Simulation summary

r2SCAN+U gives NiTiO<sub>3</sub> (nickel titanium oxide) in P1 a bulk over shear modulus of 2.22, a longitudinal sound speed of 7.93 km/s, a transverse sound speed of 4.21 km/s, a mean sound speed of 4.70 km/s, a Debye temperature of 647 K and a minimum lattice thermal conductivity of 1.9 W/(m K).